DFT results

According to PBE0, rhombohedral scandium sesquioxide (Sc2O3) [R-3c] has an E_f of -3.71 eV per atom. Experimentally, Sc2O3 (Ia-3) has a formation enthalpy of -1909.9 kJ/mol (298 K).
According to r²SCAN, a (10-10)-oriented surface of hexagonal OsRuB2 [P-6m2] (slab: large) has a r²SCAN adsorption energy of H2O of -0.72 eV.
According to r2SCAN+U, triclinic W8Sn8O33 [P1] has a theoretical density of 7.33 g/cm³ and an energy above the convex hull of competing phases of 50 meV atom⁻¹.
According to r²SCAN, CsPr3Ru6Ir2Si6Sb2 [P-4m2] has an E_f of -0.82 eV per atom.